Task: estimate the DFT-r2SCAN result for Mn incorporated on the Ta sublattice in gamma′-Co₃Ta (1 out of 8).
Answer: cell parameter a 3.617 Å, average distance from the impurity site to the 12 nearest atoms 2.517 Å and atomic volume change ΔΩ/Ω0 1.412 %

Task: estimate the DFT-HSE06 result for a neutral Ta interstitial in AlCTa₂ in R3m (supercell of 28 atoms).
Answer: DOS within ~0.4 eV of EF 0.287 states/eV per atom

Q: What does DFT-HSE06 give for the (100) surface of Ag2InGaSe2Te2 in C2 (6.2 Å film) (remark: doubtful: the cells may differ in a second way, such as a distortion that only some of them made, so their differences needn't come from the stated change)?
A: The EA is 4.21 eV.

Q: What does DFT-HSE06 give for Hf incorporated on the Ta sublattice in MgRu₂Ta in Fm3̄m (Hf doping level: 25%)?
A: The DOS within ~0.4 eV of EF is 0.549 states/eV per atom.